First-principles data

At the PBEsol+DMFT level, intermetallic FeZn2Al6 in #189 (+1% (0001) biaxial strain) shows a theoretical band-gap energy of 0.00 eV.

According to r²SCAN, Mg2Pb5S5Se2 in #8 has an electron effective mass of 0.27 m_e.

At the r²SCAN level, ordered Mg0.8Zn0.2S in #160 shows a volume of 22.0 Å³/atom.

At the AM05 level, BaSrZr2O6 in Imm2 (-2% uniaxial strain along [100]) shows an electron effective mass of 0.65 m_e.

At the GGA-PBEsol level, intermetallic ZrIrCo4 in #216 shows a formation energy per atom of -0.27 eV/atom.

At the r2SCAN+SOC level, double perovskite Ba2MgUO6 shows a theoretical smallest valence-to-conduction band gap at the same k-point of 2.027 eV.

At the GGA-PBEsol level, Pd2PtNi3 in R-3m shows a theoretical band-gap energy of 0.00 eV.

At the HSE12s level, intermetallic RhLi7 in #225 ([001]–[110] shear strain: +2.25%) shows a theoretical band-gap energy of 0.00 eV.

At the PET-OMat-S (machine-learned potential) level, TiFe2Al in P4/mmm shows a frequency of the lowest Γ-point optical mode (negative values denote imaginary frequencies) of 193.7 1/cm.

At the SevenNet-l3i5 (machine-learned potential) level, Sc2Se3 in R-3 shows a C44 of 24.46 GPa, a Poisson's ratio νH in the Hill approximation of 0.268, a longitudinal wave velocity of the polycrystalline aggregate of 4.313 km/s, an aggregate shear-wave velocity VS of 2.427 km/s and an elastic Debye temperature θD of 275.1 K.

At the GGA-PBEsol level, Ca4Au3Sb (calcium gold antimonide) in #139 shows a C33 of 86.99 GPa, a C44 of 29.39 GPa, a Poisson's ratio νH in the Hill approximation of 0.284, a longitudinal wave velocity of the polycrystalline aggregate of 3.470 km/s, an aggregate shear-wave velocity VS of 1.907 km/s and an elastic Debye temperature θD of 219.6 K.

At the PBE0-1/3 level, YLuLa2O6 (yttrium lutetium lanthanum oxide) in #164 shows a theoretical band-gap energy of 4.90 eV.

At the PBEsol+DMFT level, Hf3TiSe7Te in #156 (same cell size and shape as Hf3ZrSe7Te) shows a largest long-lived d-shell local moment in the paramagnetic state of 0.036 Bohr magnetons, a largest instantaneous d-electron local moment of 1.490 Bohr magnetons and a mass enhancement factor of 1.137.

According to r²SCAN, Ga4Sb3As7 in R3 has a volume of 26.1 Å³/atom.

According to r²SCAN, ZnMoF6 in R-3 has a volume of 13.0 Å³/atom.

At the HSE level, ordered In0.5Al0.5Te in #8 shows a formation energy per atom of -0.46 eV/atom.

According to SevenNet-l3i5 (machine-learned potential), ordered TiTe0.5Se0.5 in #187 has a Hill shear modulus of 51.77 GPa, an isotropic Young's modulus in the Voigt–Reuss–Hill (VRH) scheme of 131.7 GPa, a C11 of 143.1 GPa, a C12 of 64.67 GPa, a C13 of 70.32 GPa and a C33 of 171.8 GPa.

According to GGA-PBEsol, Sc2MnC2 (scandium manganese carbide) in #12 has a formation energy per atom of -0.48 eV/atom.

According to PET-OMAD-S (machine-learned potential), In2Ga4AlP7 (indium gallium aluminum phosphide) in #160 (at a pressure of 4.5 GPa) has a volume of 20.5 Å³/atom.

According to HSE06+D3(BJ), TaTi2Se6 in C2/m (-1.2% biaxial strain in the (001) plane) has a mean density of states in a window of roughly ±0.2 eV centred on EF of 0.284 states/eV per atom, an E_strained − E_unstrained of 1.797 meV atom⁻¹ and an average of the two in-plane principal stresses (tension taken as positive) of -1.157 GPa.

At the r²SCAN level, Sc4SiTe3 in #221 shows a mean density of states in a window of roughly ±0.2 eV centred on EF of 0.469 states/eV per atom, a Hill shear modulus of 43.06 GPa, an isotropic Young's modulus in the Voigt–Reuss–Hill (VRH) scheme of 107.8 GPa, a C11 of 172.7 GPa, a C12 of 22.32 GPa and a C44 of 29.12 GPa.

According to GGA-PBEsol, Rh5PtAl6 in Cmmm has a formation energy per atom of -1.06 eV/atom.

At the GGA-PBEsol level, In2GaAlAs4 (indium gallium aluminum arsenide) in #156 shows an incompressibility of 61 GPa.

At the HSE level, Ta6W5Mo in Immm shows a mean density of states in a window of roughly ±0.4 eV centred on EF of 0.653 states/eV per atom.